Computed values

## tetragonal AgAsF4 in P4/mmm, No. 123
PET-MAD-S 1.6+D3(BJ) (machine-learned potential) results
remark: without LO-TO splitting
highest zone-center phonon: 421 cm-1

## AgCu3 in Pmmn
EAM (force field) results
shear modulus (Hill average): 29.77 GPa
Young's modulus (Hill average): 82.02 GPa
Poisson's ratio (Hill average): 0.378
longitudinal speed of sound in a polycrystal: 4.072 km/s
transverse speed of sound in a polycrystal: 1.806 km/s
elastic Debye temperature: 254.4 K